Computed values

Calculations on an In atom (neighbours O at 2.05, 2.09, 2.15, 2.22 and 2.23 Å; nearest metal In at 3.13 Å; 3.96 Å from the defect) at an O vacancy (charge +1; the missing O was bonded to 2 In and 1 Zn; nearest metals In at 1.6 Å, Zn at 2.1 Å, In at 2.5 Å, In at 2.6 Å and Zn at 2.7 Å) in amorphous In-Zn oxide (In:Zn = 5:1) with r²SCAN (remark: not checked against measurements; a learned potential made the glass; it may ionize in a larger cell; this method's Ga and In couplings were 30 to 70% too small in two measured radicals; the isotropic part lacks core polarization; this form is never the stable one in HSE06) yield an isotropic ¹¹⁵In hyperfine coupling of 101 MHz, a principal ¹¹⁵In hyperfine value (smallest in size) of 98.0 MHz, a principal ¹¹⁵In hyperfine value (middle in size) of 99.0 MHz and a principal ¹¹⁵In hyperfine value (largest in size) of 106 MHz.
Calculations on a free-standing 1.11 nm thick (111) film of Ir (Fm-3m) (5 atomic layers, with 7.8 Cl atoms/nm² adsorbed in an ordered layer on the top face) with r²SCAN yield a height of Cl above the film's highest atom of 2.29 Å, a shortest distance from adsorbed Cl to Ir of 2.29 Å and a shortest distance from adsorbed Cl to Cl of 2.72 Å.
Calculations on Zr-site Ti (Ti(Zr)) in monoclinic O2Zr (P2_1/c) (charge -2, spin 1, about C1 symmetry, nucleus: Zr with 7 O at 1.98 to 2.32 Å, 3.93 Å from the atom with the most spin) with r2SCAN on HSE06 geometries yield a net spin on the atom (in its Voronoi cell) of 0.025 electrons.
Calculations on bcc W(100) surface with one Ru adatom per surface cell (surface unit cell of area 161 Å²) with r²SCAN (remark: the bare face reconstructs in this cell) yield a mean W-Ru bond length between added atoms and the substrate of 2.63 Å.